Simulation summary

When CrOF2 [No. 123] is calculated with r2SCAN+SOC (remark: not the ground state), the density of electronic states g(E) within roughly 0.2 eV on either side of the Fermi level is 0.149 states/eV per atom, the largest single-site spin moment (m_max) is 2.181 μB and the largest magnitude of the atomic orbital moment μ_L is 0.030 μB.

We ran r²SCAN on YCoIn5 [No. 123] (ε_[001] = +0.8%, uniaxial) and found that its reflectance (589 nm) is 64.53 %, its refractive index n (λ = 589 nm) is 4.071, its imaginary part of the refractive index at 589 nm is 4.493, its refractive index n (λ = 193 nm) is 0.807 and its imaginary part of the refractive index at 193 nm is 2.281.